Calculated properties

Cu<sub>2</sub>GePd<sub>3</sub> (Cmmm, no. 65), -1% [010] uniaxial strain; PET-MAD-S 1.6 (machine-learned potential); softest optical mode frequency at q = 0 (negative if unstable) 89.83 1/cm
LaLuY2O6 (Pm), -0.5% uniaxial strain along [100]; r2SCAN meta-GGA; softest optical mode frequency at q = 0 (negative if unstable) 81.84 1/cm; mean high-frequency relative permittivity 4.247; directionally averaged long-wavelength refractive index 2.061
Cu<sub>4</sub>InSn (F-43m, no. 216); PET-MAD-S 1.6 (machine-learned potential); softest optical mode frequency at q = 0 (negative if unstable) 47.19 1/cm
Cu<sub>2</sub>GaZr (Fm-3m, no. 225), ε = -2.25% along [111], all other strain components zero; SevenNet-0 (machine-learned potential); softest optical mode frequency at q = 0 (negative if unstable) 108.9 1/cm